Calculated properties

Within r2SCAN, D0a AlCu3 (remark: −1.01 eV on another face) is found to have a r²SCAN adsorption energy of F of -0.62 eV.